First-principles data

lithium hexafluoroplatinate(IV) (Li₂PtF₆) (space group P4₂/mnm, No. 136)
functional: PBEsol
remark: doubtful
conduction-band effective mass: 2.16 m₀